Simulation summary

Formula, Symmetry, Method, Result
intermetallic Ca2Pd2Cu, Immm, r2SCAN meta-GGA, mean Bader charge (Ca) 1.35 e; mean Bader charge (Pd) -1.16 e; mean Bader charge (Cu) -0.39 e
NbNi14Sn, P4/mmm, r2SCAN meta-GGA, mean Bader charge (Nb) 1.24 e; mean Bader charge (Ni) -0.13 e; mean Bader charge (Sn) 0.61 e
ZrP2S6, R3, r2SCAN+rVV10, mean Bader charge (Zr) 2.18 e; mean Bader charge (P) 1.33 e; mean Bader charge (S) -0.81 e
europium scandium telluride EuSc2Te4, P2/m, r2SCAN+rVV10, mean Bader charge (Eu) 1.42 e; mean Bader charge (Sc) 1.70 e; mean Bader charge (Te) -1.20 e
potassium silver hafnium fluoride KAgHfF6, P312, r2SCAN meta-GGA, mean Bader charge (K) 0.92 e; mean Bader charge (Ag) 0.80 e; mean Bader charge (Hf) 2.90 e; mean Bader charge (F) -0.77 e
zirconium cobalt arsenide Zr6CoAs2, P-62m, r2SCAN meta-GGA, mean Bader charge (Zr) 0.98 e; mean Bader charge (Co) -2.11 e; mean Bader charge (As) -1.87 e
Na3NpSb3Se8, R-3m, r2SCAN+rVV10, mean Bader charge (Na) 0.85 e; mean Bader charge (Np) 1.87 e; mean Bader charge (Sb) 1.09 e; mean Bader charge (Se) -0.96 e
radium chromium fluoride RaCrF4, I4/mcm, r2SCAN+U, mean Bader charge (Ra) 1.78 e; mean Bader charge (Cr) 1.55 e; mean Bader charge (F) -0.83 e
Cd(C4H3N2Cl)2(SCN)2, P-1, r2SCAN+rVV10, mean Bader charge (Cd) 1.26 e; mean Bader charge (C) 0.60 e; mean Bader charge (N) -1.33 e; mean Bader charge (H) 0.13 e; mean Bader charge (S) 0.18 e; mean Bader charge (Cl) -0.21 e
C5H5CuIN3O2, P21/c, r2SCAN+rVV10, mean Bader charge (Cu) 0.45 e; mean Bader charge (C) 0.40 e; mean Bader charge (O) -0.52 e; mean Bader charge (N) -0.76 e; mean Bader charge (H) 0.26 e; mean Bader charge (I) -0.44 e
calcium indium tantalum oxide CaInTaO5, C2/c, r2SCAN meta-GGA, mean Bader charge (Ca) 1.62 e; mean Bader charge (In) 1.91 e; mean Bader charge (Ta) 3.07 e; mean Bader charge (O) -1.32 e
scandium indium oxide Sc6In2O, Fm-3m, r2SCAN meta-GGA, mean Bader charge (Sc) 1.15 e; mean Bader charge (In) -2.43 e; mean Bader charge (O) -1.61 e
intermetallic MgRh4Zn8, I4/mmm, r2SCAN meta-GGA, mean Bader charge (Mg) 1.62 e; mean Bader charge (Rh) -0.81 e; mean Bader charge (Zn) 0.20 e
strontium nickel ruthenium oxide SrNiRuO6, C2, r2SCAN+U, mean Bader charge (Sr) 1.71 e; mean Bader charge (Ni) 1.57 e; mean Bader charge (Ru) 2.26 e; mean Bader charge (O) -0.92 e
BaAu2GeSe3S, P1, r2SCAN+rVV10, mean Bader charge (Ba) 1.54 e; mean Bader charge (Au) -0.01 e; mean Bader charge (Ge) 1.10 e; mean Bader charge (Se) -0.61 e; mean Bader charge (S) -0.78 e
MgIrGe, P-62m, r2SCAN meta-GGA, mean Bader charge (Mg) 1.65 e; mean Bader charge (Ir) -1.28 e; mean Bader charge (Ge) -0.36 e
scandium indium vanadium oxide ScIn2VO6, R3, r2SCAN+U, mean Bader charge (Sc) 2.11 e; mean Bader charge (In) 1.94 e; mean Bader charge (V) 1.97 e; mean Bader charge (O) -1.33 e
intermetallic Mg5GaSn, P4/mmm, r2SCAN meta-GGA, mean Bader charge (Mg) 1.39 e; mean Bader charge (Ga) -3.66 e; mean Bader charge (Sn) -3.26 e
WMoTeSeS2, P3m1, r2SCAN+rVV10, mean Bader charge (W) 1.33 e; mean Bader charge (Mo) 0.96 e; mean Bader charge (Te) -0.27 e; mean Bader charge (Se) -0.58 e; mean Bader charge (S) -0.72 e
intermetallic MnPt4Cu, P2_1/m, r2SCAN meta-GGA, mean Bader charge (Mn) 1.07 e; mean Bader charge (Pt) -0.35 e; mean Bader charge (Cu) 0.34 e
lanthanum yttrium iridium germanide LaYIrGe2, C2/m, r2SCAN meta-GGA, mean Bader charge (La) 1.57 e; mean Bader charge (Y) 1.68 e; mean Bader charge (Ir) -1.54 e; mean Bader charge (Ge) -0.86 e
cobalt iron tin oxide Co2FeSnO6, R3, r2SCAN+U, mean Bader charge (Co) 1.47 e; mean Bader charge (Fe) 1.95 e; mean Bader charge (Sn) 2.53 e; mean Bader charge (O) -1.24 e
intermetallic Cu12Au3Zn, P4/mmm, r2SCAN meta-GGA, mean Bader charge (Cu) 0.13 e; mean Bader charge (Au) -0.59 e; mean Bader charge (Zn) 0.24 e
AgRe4O8F13, C2, r2SCAN+rVV10, mean Bader charge (Ag) 0.90 e; mean Bader charge (Re) 3.20 e; mean Bader charge (O) -0.70 e; mean Bader charge (F) -0.63 e